| Formula | Case | Method | Remark | b(⁹¹Zr) (axial hf coupling, A∥ = a + 2b) [MHz] |
|---|---|---|---|---|
| monoclinic ZrO2 | Sr–Ta defect pair (SrZr–TaZr), charge 0, spin 1/2, about C1 symmetry, nucleus: Zr with 7 O at 2.04 to 2.24 Å, 3.13 Å from the atom with the most spin | HSE06 | this charge is never the stable one; the isotropic part lacks core polarization | 0.18 |